Al₃Ga₂ScN₆ in P3m1, sulfur on the nitrogen site (site 4 of 6), on 1 of 18 sublattice sites / OFR2 (remark: doubtful: it includes the strain energy of another functional's geometry) / substitution energy: 2.70 eV
CoMgGe in P4/nmm, iridium on the cobalt site, on 1 of 8 sublattice sites / AM05 (remark: doubtful: it includes the strain energy of another functional's geometry) / substitution energy: -0.24 eV
La₂BaTe₄ in Cmcm, bismuth on the tellurium site (next to 2 Ba and 2 La), on 1 of 16 sublattice sites / optB86b-vdW (remark: doubtful: it includes the strain energy of another functional's geometry) / substitution energy: 2.47 eV
C15 Cr₂Nb, scandium on the niobium site, on 1 of 8 sublattice sites / TM / substitution energy: 0.26 eV
Rh₄Ir in R3̄m, silver on the rhodium site (next to 3 Ir and 9 Rh), on 1 of 28 sublattice sites / hybrid DFT (HSE06) / substitution energy: 1.38 eV
AlB₃P₂As₂ in P3m1, sulfur on the phosphorus site (site 1 of 2), on 1 of 8 sublattice sites / DFT (r2SCAN) / substitution energy: 1.56 eV
Al₃Ru₄Ti in I4/mmm, manganese on the ruthenium site, on 1 of 16 sublattice sites / SevenNet-l3i5 (machine-learned potential) / substitution energy: 0.90 eV
AgMg₂GeTe₄ in I4̄2m, silicon on the germanium site, on 1 of 5 sublattice sites / PET-OMAD-S (machine-learned potential) / substitution energy: 0.09 eV
Al₃Y₂Si₂ in C2/m, tantalum on the yttrium site, on 1 of 8 sublattice sites / PET-OMat-S (machine-learned potential) / substitution energy: 1.90 eV
CrF5 in Pbcm, Mn substituting for Cr, 1 in 4 / r2SCAN+rVV10 (remark: doubtful) / substitution energy: 1.42 eV
Ag₂RbPS₂Se₂ in C2, zinc on the silver site, on 1 of 8 sublattice sites / DFT (PBEsol) / substitution energy: 0.45 eV
hexagonal Co₃N, germanium on the cobalt site, on 1 of 18 sublattice sites / DFT (PBEsol) / substitution energy: 0.75 eV
alpha′-Ga₂S₃ in Cc, germanium on the gallium site (site 2 of 2), on 1 of 12 sublattice sites / DFT (r2SCAN) (remark: doubtful: a missing or small moment may come from starting with too little spin, or none) / substitution energy: 2.30 eV
Ag2CdSiS4 in Pmn21, W substituting for Cd, 1 in 4 / r2SCAN+rVV10 (remark: doubtful: it includes the strain energy of another functional's geometry) / substitution energy: 4.05 eV
Pt2Al in Pnma, Mn substituting for Pt (site 1 of 2), 1 in 16 / MACE-MPA-0 (machine-learned potential) / substitution energy: 0.35 eV
rhombohedral Bi2Te3 in R-3m, Na substituting for Bi, 1 in 14 / rVV10 / substitution energy: -0.01 eV
MoP₂ in Cmc2₁, nickel on the molybdenum site, on 1 of 12 sublattice sites / DFT (r2SCAN) / substitution energy: 2.22 eV
κ-Mo₄Zr₉O₃, hafnium on the zirconium site (14-fold site), on 1 of 18 sublattice sites / hybrid DFT (HSE06) / substitution energy: -0.02 eV
HfCrCN in Cm, iron on the chromium site, on 1 of 8 sublattice sites / DFT (r2SCAN) (remark: doubtful) / substitution energy: 1.94 eV
pyrochlore In₂Si₂O₇, hydrogen on the oxygen site (4-fold site), on 1 of 28 sublattice sites / DFT (LDA) (remark: doubtful: it includes the strain energy of another functional's geometry) / substitution energy: 5.58 eV
Ga₄Ag₈Sr in P1̄, indium on the silver site (10-fold site), on 1 of 16 sublattice sites / MACE-MPA-0 (machine-learned potential) / substitution energy: 0.22 eV
Zn₅CuHf₆ in C2/m, gold on the zinc site (site 1 of 3), on 1 of 10 sublattice sites / DFT (LDA) (remark: doubtful: it includes the strain energy of another functional's geometry) / substitution energy: -0.40 eV
NbNi3Se4 in P-43m, Pt substituting for Ni, 1 in 12 / TM (remark: doubtful: it includes the strain energy of another functional's geometry) / substitution energy: 0.39 eV
Li2CuO2 in C2/m, Ni substituting for Li, 1 in 12 / DFT (r2SCAN) / substitution energy: 3.14 eV